## (11-20) Ti$_{4}$SiC$_{2}$As surface (#187), 4.6-Å-thick slab
DFT-r2SCAN results
density of states N(E) averaged over approximately E$_{F}$ ± 0.2 eV: 0.414 states/eV per atom

## PdNi$_{3}$GeSi$_{3}$ (#146), Ag$_\text{Pd}$ center, sublattice concentration 1/4
DFT-PBEsol results
density of states N(E) averaged over approximately E$_{F}$ ± 0.4 eV: 0.420 states/eV per atom

## Nb4VRu3 (Cmmm)
DFT-r2SCAN results
ΔH$_{f}$: -0.30 eV per atom

## HfIr2Zn (Fm-3m), (110) surface, 6.6 Å film
DFT-PBEsol results
γ$_{surf}$: 2.29 J/m²

## Au$_{6}$AgIn$_{2}$, slab cut parallel to the (100) plane, ~9 Å thick, outermost In replaced by Sn
DFT-PBEsol results
density of states N(E) averaged over approximately E$_{F}$ ± 0.2 eV: 0.344 states/eV per atom

## (110) CdZnS$_{2}$ surface (#31), 6.8-Å-thick slab
r2SCAN+rVV10+SOC results
remark: doubtful: it includes the strain energy of another functional's geometry
γ$_{surf}$: 0.52 J/m²

## La$_{3}$Pt$_{2}$ (#148), neutral V$_\text{La}$ center (5-fold site), 30-atom supercell
DFT-PBEsol results
remark: doubtful: a label or description may not fit the structure that was computed
density of states N(E) averaged over approximately E$_{F}$ ± 0.4 eV: 0.895 states/eV per atom

## (100) Fe$_{7}$Co surface (#139), 4.0-Å-thick slab
DFT-HSE06 results
calculated band gap E$_{g}$: 0.00 eV

## Ba$_{2}$Si$_{3}$Ge (#44)
SOGGA results
cell volume per atom: 24.7 Å³ per atom

## (311) CmO$_{2}$ surface (#225), 9.7-Å-thick slab
PBEsol+SOC results
remark: doubtful
work function: 4.64 eV

## Hf10Ga6C (P-31m)
DFT-PBEsol results
density of states N(E) averaged over approximately E$_{F}$ ± 0.4 eV: 0.681 states/eV per atom

## PbCd$_{5}$Se$_{6}$ (#146), As$_\text{Se}$ center (site 2 of 4), sublattice concentration 1/24
DFT-r2SCAN results
unit-cell parameter a: 7.687 Å
c-axis length: 21.25 Å
average distance from the dopant site to its 4 nearest neighbors: 2.593 Å
relative change in volume per atom: -0.462 %